monoclinic RbCuMoBr₆ (C2); r2SCAN+U+rVV10; nearest neighbours (Cu–Br) 2.46 Å; nearest neighbours (Mo–Br) 2.59 Å; nearest neighbours (Rb–Br) 3.35 Å
orthorhombic Ca₂Mg₃Ga₄ (Cmce); DFT-r2SCAN; nearest neighbours (Mg–Ga) 2.74 Å; nearest neighbours (Ca–Ga) 3.09 Å